DFT results

Q: What does r2SCAN+rVV10 on rescaled rev-vdW-DF2 geometries give for Nb_Al in RuAl(110) (top surface layer, Al/Ru-terminated) (remark: the same calculation in rev-vdW-DF2 missed its lab check on pure metals; the slab may have a lower magnetic state)?
A: The ΔE$_{sub}$ (Nb from Nb(s), Al to Al(s)) is 0.11 eV and the segregation energy ΔE$_{seg}$ referenced to a like site 4.2 Å beneath the surface (negative values favour this site) is 0.33 eV.